At the HSE06 level, Cu on Ga's site in Ga3AlP4 in P-43m (an ordered alloy) (remark: this method missed its lab check) shows a max. stable charge state q of 0.00 e and a lowest stable charge state of -2 e.
At the r²SCAN level, an O atom (bonded to 2 In and 1 Ga; 2.61 Å from the defect) at an O vacancy with one H 2.6 Å away (charge -1; as H on metal; the missing O was bonded to 1 In, 1 Ga and 2 Zn; the metals nearest to the vacant site are Ga at 1.6 Å, In at 1.7 Å, Zn at 2.2 Å, Zn at 2.3 Å and Zn at 3.6 Å) in amorphous 2:1:1 indium-gallium-zinc oxide (remark: not checked against measurements; a learned potential made the glass; metals trap two of the electrons, and in HSE06 such forms are almost never as stable as charge +1; without the cell's charged background, about 0.2 eV higher per unit of positive charge; with the core hole its sign may differ) shows an initial-state O 1s core-level binding energy shift relative to the O average in the defect-free film of -0.41 eV and an initial-state oxygen 1s core-electron binding energy minus that of the same atom without the defect of 0.08 eV.
According to r²SCAN+rVV10, perovskite SrZrO3 with 2 Sc for Zr and 1 O vacancy in 8 formula units (lowest arrangement found, stress-free, space group Pm, pseudocubic axes a ≤ b ≤ c) (remark: this method missed its lab check) has a frequency of the a-polarised soft phonon of 205 1/cm, a b-axis soft-mode frequency of 236 1/cm, a soft-mode frequency (E ∥ c) of 221 1/cm, a fraction of the a-axis ionic permittivity due to the soft mode of 0.18, a fraction of the b-axis ionic permittivity due to the soft mode of 0.14 and a Δε_soft/ε_ion along c of 0.17.
According to r²SCAN, a C–Si defect pair (CAs–SiB) in cubic BAs (charge 0, C3v symmetry, local vibrational mode: the 7th highest of 9, 2-fold degenerate, in a phonon gap) has a KE(As)/KE(mode) for As at 2.33 Å from defect Si (2nd highest ratio of 3 such atoms) of 0.04 and a fractional contribution to the mode's kinetic energy from the 3rd largest contributor of 3 arsenic atoms 2.33 Å from the defect's silicon of 0.04.
At the r²SCAN+rVV10 on rev-vdW-DF2 geometries level, an ordered monolayer of the alcohol C10H5F17O (R-OH → RO* + ½ H2, R = 1H,1H,2H,2H-perfluorodecyl) on pristine Ru(0001) (2.27 molecules/nm², 1 per cell) (remark: not checked against measurements) shows a grafting energy per molecule from the vapour onto the ungrafted surface (favourable when negative) of -1.56 eV and a Φ_bare of 5.16 eV.
According to PBEsol ΔSCF on r²SCAN+rVV10 geometries, a surface Zn atom (bonded to 4 O; 1.3 Å below the adsorbate-free surface's top heavy atom) beside the adsorbed product of the step O-H* + Sn(OMe)4 → O-Sn(OMe)3* + MeOH on hydroxyl-covered wurtzite-type ZnO(0001) bearing 5.6 bridge-bonded OH groups per square nanometer (surface coverage 0.92 nm⁻²) (remark: its lab check passed, but had no case like this; the slab has an unscreened polarization field; the slab's own field lowers the top's lines by roughly 0.2 eV against the substrate's; the product may have lower forms) has a binding energy offset of the zinc 2p3/2 photoemission peak from the substrate's own peak of 0.57 eV.
At the PBEsol on HSE06 geometries level, a Zn–Zn defect pair (ZnSn–ZnSn) in rutile SnO2 (charge -3, spin 1/2, about Cs symmetry, nucleus: Sn with 6 O at 2.00 to 2.10 Å, 2.1 Å from the atom with the most spin) (remark: a mean over unlike nuclei or directions; another electronic state than HSE06's; the isotropic part lacks core polarization) shows a Fermi contact term of the ¹¹⁹Sn hyperfine interaction of 256 MHz and an anisotropic ¹¹⁹Sn hyperfine coupling constant b (A∥ = a + 2b) of 6.45 MHz.
According to HSE06-D3(BJ)//r²SCAN+rVV10, the ligand transfer F* + NbCl5 → Cl* + NbFCl4, which hands Cl to a top Hf atom (originally bonded to 5 F and 3 O) on m-HfO2(-111) fluorinated to 18.3 F per nm² (1.31 nm^2 surface supercell) (remark: not checked against measurements; the starting site has a lower form; the surface is metastable, as it has a lower form) has an energy of the most stable bound configuration located relative to reactants at infinite separation of -1.37 eV.
According to LAK on r²SCAN geometries, heavily doped AlSb (F-43m) with 1.56% substitution of Al by Be ([Be] = 2.7×10²⁰ cm⁻³) (non-SOC calculation, ordered array of charge-neutral dopants, undoped r2SCAN+rVV10 cell parameters) (remark: not checked against measurements) has a dopant scattering strength for holes 0.16 eV from the band edge at scattering vector 0.44 Å⁻¹, as rms matrix element times cell volume of 37 eV Å³.
At the r²SCAN+rVV10 on r²SCAN geometries level, an Ru atom dissolved interstitially in amorphous SnO2 (charge state 0, averaged over the lowest-energy site in each cell) (remark: not checked against measurements; a learned potential made the glass; charge or spin leaves the guest in some cells) shows an E_sol vs. bulk Ru of 0.14 eV and an E_sol vs. isolated Ru atom of -6.53 eV.
According to r²SCAN, interstitial C near the a-HfO2/a-InGaZn4O7 interface (4.5 Å into the amorphous InGaZn4O7 from interface 2, bonded to 3 O at charge +4, bonded to 1 Ga + 2 O at charge +2) (remark: one site in one model; a metastable level in HSE06; the glass itself may hold the carrier; includes a wider rearrangement of the stack; the defect moves or rebonds away from this site; not converged with the cell's size; the same calculation in HSE06 missed its lab check) has a defect level (+3/+2) above EV of a-InGaZn4O7 of 0.80 eV.
According to r²SCAN, a Sc dopant on an Al site (ScAl) in α-Al2O3 (energetically preferred configuration in each charge state) (remark: not checked against measurements) has an Ω_rel for q = -1 with EF at the valence-band maximum of 10.5 Å3 and a relaxation volume in charge state -1 with the Fermi level at the conduction band minimum of 2.6 Å3.
According to detailed balance with unit sticking on rev-vdW-DF2, the Si-terminated HfSi(210) slab with SiH2F2 adsorbed (bulk axes b < c < a) (remark: this method missed its lab check on binding energies; some starts fell apart, so it may be short-lived) has a log10 k_des (s⁻¹) at 200 °C of 3.1, a log10 k_des (s⁻¹) at 300 °C of 5.5 and a log10 k_des (s⁻¹) at 400 °C of 7.1.
According to HSE06, Be on Si's site in 3C-SiC in F-43m (3C polytype, charge -1, spin 1/2, about C3v symmetry, nucleus: C with 4 Si at 1.88 to 1.90 Å, 2.95 Å from the atom with the most spin, mean of 3 alike) has an A(¹³C) principal value (smallest in magnitude) of 9.40 MHz, a middle principal component of the carbon-13 HFC tensor (ordered by magnitude) of 9.61 MHz, an A(¹³C) principal value (largest in magnitude) of 24.1 MHz and a core-polarization contribution to the ¹³C isotropic hyperfine coupling constant of -5.07 MHz.
At the r²SCAN ΔSCF on HSE06 geometries level, a Si atom (bonded to 1 H at 1.48 Å, 2 O at 1.64 to 1.65 Å and 1 Si at 2.31 Å; bonded to the added H; 0.2 Å into the Si0.75Ge0.25 from the interface) at interstitial H (charge 0; spin moment 1 μB; 0.6 Å into the amorphous SiO2 from the interface) in a stack of Si0.75Ge0.25(001)/SiO2 heterostructure with the Si0.75Ge0.25 epitaxially strained to Si (remark: atoms' shifts narrowly missed their lab check; one small model of the interface; the alloy is an ordered stand-in; the mean of any spin-split line; includes a wider rearrangement of the stack; the frozen core made Si's shifts 12% too large in test molecules) shows a Si 2p core-level shift relative to the mean binding energy inside defect-free Si0.75Ge0.25 of 1.98 eV.
According to r²SCAN+rVV10, the band of the Mo-O stretch of O bonded to two Ga and Mo (mixed with the Ga-O stretch of O bonded to two Ga and Mo; skeletal bend at Ga bonded to five O; one mode per cell) at the reacting site after the step MoO2Cl2 → MoO2Cl* + Cl* on bare β-Ga2O3(010) (1.4 nm² cell) (remark: other bonds also changed, which the equation doesn't show; the product may have lower forms) has an average bond length for the stretching mode of 1.942 Å, a longitudinal Cartesian force constant between the bonded atoms of 12.3 eV/Å² and a participation of the named motion in the band of 43 %.
At the r²SCAN level, polar o-ZrO2 co-doped on the cation sublattice with La (6.25%) and Ta (6.25%) (polar-phase (001) in-plane lattice, ε∥ = +2%, this phase in its lowest-energy epitaxial orientation, single quasirandom Zr28La2Ta2O64 supercell) (remark: not checked against measurements) shows a ΔE vs. polar Pca21 film of -9.7 meV per formula unit.
At the r²SCAN level, a Bi dopant on a Ca site (BiCa) in CaF2 in Fm-3m shows a number of unpaired electrons per defect of charge +3 of 0.0, a number of unpaired electrons per defect of charge +2 of 1, a number of unpaired electrons per defect of charge +1 of 0.0, a number of unpaired electrons per defect of charge -1 of 0.0, a number of unpaired electrons per defect of charge -2 of 1 and a number of unpaired electrons per defect of charge -3 of 0.0.
According to RPBE//rev-vdW-DF2, SiH4/Rh(211) precovered with hfac at a density of 1.7 nm⁻² (1.78 nm² cell, hfac: hexafluoroacetylacetonate) (remark: the same calculation in rev-vdW-DF2 missed its lab check on clean surfaces; an adsorbed state may be short-lived; only a state on top of the layer, and a chemisorbed one may have been missed; it may split as it lands; the layer has a lower arrangement that the search missed) has an energy of adsorption (negative = exothermic) of 0.12 eV.
According to LAK on r²SCAN geometries, MgZnO2 (Pmc21) with Sn replacing 6.25% of the Mg atoms, i.e. 1.3×10²¹ Sn atoms per cm³ (atomically ordered alloy, neutral dopants on a regular lattice, r2SCAN cell of the dopant-free crystal, SOC off) (remark: not checked against measurements) has a ΔE_VBM (doped minus undoped, host cores aligned) of -0.011 eV, a VBM spectral weight of 90 % and a Sn character of the VBM of 0.1 %.
According to transition-state theory with Eckart tunneling on ωB97M-V//ωB97X-D3(BJ), the gas-phase abstraction by NH2 from Rh(EtCp)(CO)2 giving Rh(cyclo[C(CH2CH2)CHCHCHCH])(CO)2 and NH3 (remark: not checked against measurements) has a log₁₀ reaction probability per collision (100 °C, high-pressure limit) of -8.3, a log₁₀ reaction probability per collision (200 °C, high-pressure limit) of -7.7, a log₁₀ reaction probability per collision (300 °C, high-pressure limit) of -7.2 and a log₁₀ reaction probability per collision (400 °C, high-pressure limit) of -6.8.
At the PBEsol on r²SCAN geometries level, Na migration by the interstitial mechanism in NbN in P-6m2 (remark: not checked against measurements) shows an activation energy for migration in the [001] direction of 2.22 eV, a migration energy for three-dimensional diffusion of 2.91 eV and a formation energy of the highest transition state for Na migration, referenced to bulk Na of 12.28 eV.
According to r²SCAN+rVV10, the reaction O-InMe2* + glycol → O-InMe(OCH2CH2OH)* + CH4 (co-reactant's ligand exchange; following O-H* + InMe3 → O-InMe2* + CH4; the grafted In is bonded to one O and one OH of the surface) on α-cristobalite SiO2(101) with a single-silanol surface concentration of 4.9 × 10¹⁴ cm⁻² (slab area 1.63 nm² per cell) has a TS imaginary frequency (lower bound) of 1141 1/cm.
According to HSE06-D3(BJ)//r²SCAN+rVV10, the etch step (*N)SiF3 + FNO(g) → *N(NO) + SiF4(g) (FNO breaking the last Si-N back bond; once the site has reacted with 2 HF) on β-Si3N4(0001) with 6.0 NH2 and 6.0 NH per nm² (1.50 nm² cell) (remark: r2SCAN+rVV10 missed its lab check on barriers; a lower path may exist) has an E_act (adsorbed reactants → TS) of 0.60 eV, a ΔETS vs. isolated reactants of 0.22 eV and a reverse activation barrier measured from an intermediate state of 1.87 eV.
At the DD-PBE0 on HSE06 geometries level, Mg on Zr's site next to Ta on Zr's site in monoclinic ZrO2 in P21/c (charge -2, spin 1/2, about C1 symmetry, nucleus: O with 1 Zr at 1.98 Å, 1 Ta at 2.00 Å and 1 Mg at 2.16 Å, 2.0 Å from the atom with the most spin) shows a ¹⁷O Fermi contact term of 5.59 MHz, a ¹⁷O anisotropic HFCC A_aniso (A∥ = A_iso + 2A_aniso) of -2.33 MHz, an electric quadrupole interaction constant eQV_zz/h of O-17 of -1.60 MHz and a spin density integrated over the atom's Voronoi cell of 0.033 electrons.
At the LDA level, sphalerite-type GaN with Mg and Mo occupying 25% and 8.33% of the cation sublattice, respectively (0 GPa, Ga32Mg12Mo4N48 quasirandom supercell, single configuration) (remark: not checked against measurements) shows a ΔE relative to wurtzite of -19.4 meV per formula unit.
At the optB88-vdW//rev-vdW-DF2 level, the reaction Me-amd* → CH3NC(CH3)NCH2* + H* on Al-terminated NiAl(100) (Me-amd: N,N'-dimethylacetamidinate) (remark: not checked against measurements) shows a ΔE of reaction with adsorbates at infinite separation of -0.21 eV.
According to HSE06-D3//r²SCAN+rVV10, Cl2/GaAs(110), clean surface (coverage 0.74 per nm², reacted: split into Cl (on As) and Cl (on Ga), 1 Cl-Cl bond opened) (remark: the same calculation in r2SCAN+rVV10 missed its lab check; other products may be lower) has a reaction energy for chemisorption from the gas, with reaction at the surface (negative = exothermic) of -3.43 eV.
At the binary-encounter-Bethe (BEB) theory on G0W0 levels//ωB97X-D3(BJ) level, gaseous SiH(NHtBu)2 (name: bis(tert-butylamido)hydridosilicon) (remark: not checked against measurements) shows an electron energy E_max at peak ionization cross section of 71 eV.
At the r²SCAN ΔSCF on HSE06 geometries level, a Ga atom (bonded to 4 N at 1.89 to 1.92 Å; 1.9 Å from the defect's centre; 1.5 Å into the GaN from the interface at the N face (000-1) of GaN) at an N dangling bond (backed by three Ga) (charge 0; spin moment 1 μB; 1.1 Å into the GaN from the interface at the N face (000-1) of GaN) in a stack of SiO2 on the polar faces of GaN (remark: atoms' shifts narrowly missed their lab check; one small model of the interface; the mean of any spin-split line) shows a Ga 2p binding energy shift with respect to the same atom without the defect of -0.11 eV.
According to DD-r²SCAN + one-dimensional multiphonon theory with HSE06 coupling, Al on Zn's site next to a vacancy of In in InGaZnO4 in P2/m (with its cations ordered, on the In site with 6 O neighbours at a mean 2.19 Å, net spin 2 μB at charge 0 and 1 μB at charge -1) (remark: one charge is never the lowest (negative U); the same atoms are lower as another defect; the spin is unsure; from an extrapolated curve; other routes probably dominate; such values missed their lab check badly, and real capture can be far faster) has a hole capture cross-section σp at 300 K via direct multiphonon emission, defect charge q = -1 before capture of 2.2e-16 cm².
At the B3LYP-D4/C-PCM with no outer waters level, aqueous [Mn(H3SiO4)(H2O)5]²⁺ (octahedral, quintet, ligand bound by 1 O, protonated at O ×3; ligand, in any protonation state: silicate) shows a bond length r(O-H) at the H bearing the most positive charge of 0.975 Å, a zero point energy EZP of 454.0 kJ/mol and a CN_Mn of 6.